Simulation summary

crystal & space group & case & theory & remark & result \\
\hline
hexagonal yttrium orthoaluminate & P6$_3$/mmc & -1.6% uniaxial deformation along [1$\bar{1}$00] & r2SCAN & - & calculated minimum direct band gap 4.750 eV \\
BH$_8$NaO$_7$ & P$\bar{1}$ & biaxially strained by -1% in the (001) plane & PBE+D3(BJ) & - & calculated minimum direct band gap 4.019 eV \\
tantalum disulfide (TaS$_2$) & - & sheet & PBEsol & - & WF 5.98 eV \\
CoOPdTe & R3m & - & PBEsol & doubtful & average distance from the Te site to its 4 nearest neighbors 2.662 Å \\
fcc titanium & - & - & r2SCAN & - & electronic DOS in a window of about ±0.4 eV centered on the Fermi energy 1.467 states/eV per atom \\
anatase HfO2 & I41/amd & - & BLYP & - & E − E$_{fluorite}$ -138.7 meV per atom \\
Ge$_2$HfSi$_2$Zr$_3$ & Pm & - & PET-MAD-S 1.6 (machine-learned potential) & - & average volume per atom 18.0 Å^3/atom \\
WMo3N4 & P-3m1 & +1% biaxial strain in the (0001) plane & PBE & - & average volume per atom 10.3 Å^3/atom \\
MoSe$_2$Te$_2$Ti & Pm & - & revTPSS & doubtful: it includes the strain energy of another functional's geometry & formation energy per atom -0.59 eV per atom \\
BeCdF$_4$ & Cmmm & - & GW (G0W0 from PBE) & - & calculated band gap 6.98 eV \\
magnesium tin nitride (MgSnN$_2$) & P3m1 & biaxially strained by -3% in the (0001) plane & WC & - & average volume per atom 13.9 Å^3/atom \\
BiLi$_5$O & F$\bar{4}$3m & P = 4 GPa & HSE06@PBE & - & calculated minimum direct band gap 1.175 eV \\
Ge3Si11 & R3m & +1% uniaxial strain along [0001] & revTPSS & - & average volume per atom 20.8 Å^3/atom \\
CoNi$_4$Si$_{10}$ & R$\bar{3}$m & +2% uniaxial deformation along [0001] & LDA & - & average volume per atom 12.6 Å^3/atom \\
Hf2ZrTiN4 & P2/m & +2% biaxial strain in the (001) plane & PBEsol & - & calculated band gap 0.00 eV \\
MnKO2 & I-4 & on the lattice of KCoO2 & PBE & - & total magnetic moment per atom 0.00 μB/atom \\